| Formula | Space group | Functional | Remark | Directional harmonic mean hole mass ⟨1/mh*⟩⁻¹ [m₀] | Hill shear modulus [GPa] | Young's modulus (Voigt–Reuss–Hill average) [GPa] | νH |
|---|---|---|---|---|---|---|---|
| C14H10In2Cl4O4 | P-1 | rVV10 | doubtful: it relaxed to a cell whose proportions differ from the given one's by over 8% | 5.358 | 6.07 | 15.94 | 0.314 |